monoclinic ScAgSe2 (space group No. 10)
functional: r²SCAN
mean distance from the Sc site to its 6 nearest neighbours: 2.720 Å

GaSc3Se3Te3 (space group Pm)
functional: r2SCAN+rVV10
mean distance from the Sc site to its 6 nearest neighbours: 2.836 Å

monoclinic Cu2InScO4 (space group No. 12)
functional: r²SCAN
mean distance from the Sc site to its 6 nearest neighbours: 2.133 Å

monoclinic scandium orthotantalate (space group No. 12)
functional: r²SCAN
mean distance from the Sc site to its 6 nearest neighbours: 2.115 Å

monoclinic ScSb3Se3Te3 (space group No. 6)
functional: r2SCAN+rVV10
mean distance from the Sc site to its 6 nearest neighbours: 2.855 Å

monoclinic scandium pyrosilicate (space group No. 14)
functional: r²SCAN
mean distance from the Sc site to its 6 nearest neighbours: 2.128 Å

monoclinic Ba2ScTaO6 (space group No. 12)
functional: HSE06
mean distance from the Sc site to its 6 nearest neighbours: 2.120 Å

monoclinic Li2LaScTe4 (space group No. 10)
functional: r²SCAN
mean distance from the Sc site to its 6 nearest neighbours: 2.995 Å

monoclinic K2AcScSe4 (space group No. 10)
functional: r²SCAN
mean distance from the Sc site to its 6 nearest neighbours: 2.821 Å

monoclinic ScSb3Se4Te2 (space group No. 6)
functional: r2SCAN+D3(BJ)
mean distance from the Sc site to its 6 nearest neighbours: 2.844 Å

monoclinic Sc2In2Se5S (space group No. 8)
functional: rVV10
mean distance from the Sc site to its 6 nearest neighbours: 2.743 Å